Simulation summary

Q: What does B3LYP-D4/C-PCM with no outer waters give for aqueous [Ni(C5H7O2)(OH)(H2O)3] (octahedral, triplet, ligand bound by 2 carbonyl O; ligand, in any protonation state: acetylacetonate)?
A: The O–H bond length for the most positively charged H is 0.971 Å, the ZPVE is 516.6 kJ/mol and the ligancy of Ni is 6.

Q: What does B3LYP-D4/C-PCM with no outer waters give for C3H4O4 in an aqueous medium (singlet, protonated at carboxyl O ×2; ligand, in any protonation state: malonate)?
A: The O–H bond length for the most positively charged H is 0.977 Å and the ZPVE is 200.4 kJ/mol.

Q: What does B3LYP-D4/C-PCM with no outer waters give for aqueous [Pt(NO3)(H2O)3]⁺ (square planar, singlet, ligand bound by 1 O; ligand, in any protonation state: nitrate)?
A: The O–H bond length for the most positively charged H is 0.976 Å, the ZPVE is 247.0 kJ/mol and the ligancy of Pt is 4.

Q: What does B3LYP-D4/C-PCM with no outer waters give for [RuO2F2(OH)]- in aqueous media (trigonal bipyramidal, triplet)?
A: The O–H bond length for the most positively charged H is 0.977 Å, the ZPVE is 61.3 kJ/mol and the ligancy of Ru is 5.